DFT results

B3LYP-D4/C-PCM with no outer waters run on [IrCl2(H2O)4]+ (solvent: water), six-coordinate octahedral, total spin 0 finished: bond length from Ir to Cl = 2.377 Å, bond length from Ir to water = 2.072 Å